DFT results

DFT-HSE06 gives Y on Hf's site in a stack of monoclinic HfO2(010) between TiN(001) electrodes (2.8 Å from the electrode's outer plane at interface 1, at a site bonded to 7 O, 9.4×10¹³ per cm²) (remark: one site in one model; a hybrid's energy for a metal is a doubtful reference; not checked against measurements) a formation energy at the electrode's Fermi level (against hcp Y and hcp Hf) of -1.06 eV.